DFT results

Mg7VO8 (space group P4/mmm) was studied in r²SCAN+U, where its volume equals 9.4 Å³ per atom.

Within PET-MAD, harmonic, on a structure that the potential relaxed and DFT didn't, SnSe2O6 (space group P-3) is found to have a lowest optical phonon at Γ (negative if imaginary) by a learned potential of 96 cm⁻¹, a highest phonon at Γ without the LO shift by a learned potential of 880 cm⁻¹, a lowest phonon among the waves that double the cell (negative if imaginary) by a learned potential of 31 cm⁻¹ and a top of the phonon spectrum by a learned potential of 884 cm⁻¹.

FeYSiH (space group P4/nmm) was studied in r²SCAN, where its largest atomic moment equals 2.35 μB, its magnetisation equals 0.00 T, its size of the spin polarisation at Fermi level equals 0.00 % and its lead of parallel spins over the best other order equals -36 meV per magnetic atom.

AlInZnAs2Te (space group Cm) was studied in r²SCAN+rVV10, where its volume equals 26.2 Å³ per atom.

Within r²SCAN+rVV10, RbPbCl3 (space group P4/nmm) is found to have a theoretical least direct gap of 4.07 eV.

FeMnB (space group Ima2) was studied in r²SCAN, where its formation energy equals -0.23 eV per atom.

Within r²SCAN, Fe2CdOTe3 (space group Pmc21) is found to have a density of 4.76 g/cm³, an energy above competing phases of 201 meV/atom and a cohesive energy of 3.28 eV/atom.

InCoP (space group P21/m) (no spin) was studied in r²SCAN+rVV10, where its volume equals 16.1 Å³ per atom.

Within r²SCAN, Ga2SrGeN4 (space group I-42m) is found to have a formation energy of -0.49 eV per atom.

Within r²SCAN, HfZr8Os3B12 (space group Pmm2) is found to have a shear modulus of 176 GPa and a Young's modulus of 423 GPa.

Within r²SCAN+rVV10, orthorhombic strontium plumbate (space group Pnma) is found to have a net magnetic moment of 0.00 μB per atom.

HfFeMnN3 (space group Pmn21) was studied in r²SCAN, where its volume equals 11.6 Å³ per atom.